First-principles data

When cubic CdF2 is calculated with r2SCAN+D3, the lattice constant a is 5.373 Å. Experiment gives it a = 5.411 Å (fluorite).